Computed values

Nb_2 on Ru(0001) with 1 ML of H in fcc hollows (energetically best arrangement flat on the substrate) was studied in r2SCAN+rVV10, where its shortest intracluster Nb–Nb distance equals 2.89 angstrom, its shortest interatomic distance to H in the surface equals 2.05 angstrom, its Bader charge transfer from the cluster to the support (positive when the cluster loses electrons) equals 1.80 e, its Σm_Hirshfeld over the cluster atoms (spin only) equals 0.0 μ_B and its metal–support adhesion energy of the whole cluster, with the free cluster held in its adsorbed shape (positive if bound) equals 8.31 eV.
an adsorbed niobium cluster of 6 atoms on clean α-Al2O3(0001) (energetically best mounded or standing shape) was studied in r2SCAN+rVV10, where its shortest intracluster Nb–Nb distance equals 2.38 angstrom, its shortest interatomic distance to O in the surface equals 2.17 angstrom, its Σm_Hirshfeld over the cluster atoms (spin only) equals 1.8 μ_B and its metal–support adhesion energy of the whole cluster, with the free cluster held in its adsorbed shape (positive if bound) equals 7.71 eV.
an adsorbed Nb2 cluster on the basal plane of monolayer 1T-SnS2 (lowest-energy configuration found, surface reaction allowed) was studied in r2SCAN+rVV10 (remark: it reacts with the surface, and a lower structure may well be missing), where its shortest intracluster Nb–Nb distance equals 2.98 angstrom, its shortest interatomic distance to S in the surface equals 2.26 angstrom, its Bader charge transfer from the cluster to the support (positive when the cluster loses electrons) equals 2.90 e, its Σm_Hirshfeld over the cluster atoms (spin only) equals 0.0 μ_B and its metal–support adhesion energy of the whole cluster, with the free cluster held in its adsorbed shape (positive if bound) equals 11.51 eV.
Within r2SCAN+rVV10, Nb_4 on the α-cristobalite SiO2(101) surface, surface F concentration 4.9 nm⁻² (energetically best arrangement flat on the substrate) is found to have a shortest intracluster Nb–Nb distance of 2.24 angstrom, a shortest interatomic distance to F in the surface of 2.17 angstrom, a Bader charge transfer from the cluster to the support (positive when the cluster loses electrons) of 1.18 e, a Σm_Hirshfeld over the cluster atoms (spin only) of 1.9 μ_B and a metal–support adhesion energy of the whole cluster, with the free cluster held in its adsorbed shape (positive if bound) of 2.29 eV.
Nb4/Ti(0001) (energetically best arrangement flat on the substrate) was studied in PBEsol (remark: the program warned about an electronic state; the slab's magnetism may be an artefact), where its shortest intracluster Nb–Nb distance equals 2.54 angstrom, its shortest interatomic distance to Ti in the surface equals 2.44 angstrom, its Σm_Hirshfeld over the cluster atoms (spin only) equals 0.0 μ_B and its metal–support adhesion energy of the whole cluster, with the free cluster held in its adsorbed shape (positive if bound) equals 13.97 eV.
Within r2SCAN+rVV10, a 5-atom Nb cluster on clean beta-phase Si3N4(0001) (energetically best arrangement flat on the substrate) (remark: the surface is metastable, as it has a lower form; the flat form isn't level) is found to have a shortest intracluster Nb–Nb distance of 2.32 angstrom, a shortest interatomic distance to N in the surface of 1.96 angstrom, a Bader charge transfer from the cluster to the support (positive when the cluster loses electrons) of 4.38 e, a Σm_Hirshfeld over the cluster atoms (spin only) of 2.7 μ_B and a metal–support adhesion energy of the whole cluster, with the free cluster held in its adsorbed shape (positive if bound) of 24.20 eV.
Within r2SCAN+rVV10, a 4-atom Nb cluster on the bare GaN(10-10) surface (energetically best mounded or standing shape) is found to have a shortest intracluster Nb–Nb distance of 2.32 angstrom, a shortest interatomic distance to N in the surface of 2.07 angstrom, a Bader charge transfer from the cluster to the support (positive when the cluster loses electrons) of 1.44 e, a Σm_Hirshfeld over the cluster atoms (spin only) of 0.2 μ_B and a metal–support adhesion energy of the whole cluster, with the free cluster held in its adsorbed shape (positive if bound) of 8.10 eV.